DFT results

Calculations on interstitial H in θ-Al2O3 [C2/m] (charge -1, Cs symmetry) with RPBE at r2SCAN's lattice yield a mean distance from H to 2 Al neighbours (for the defect's H) of 1.617 Å.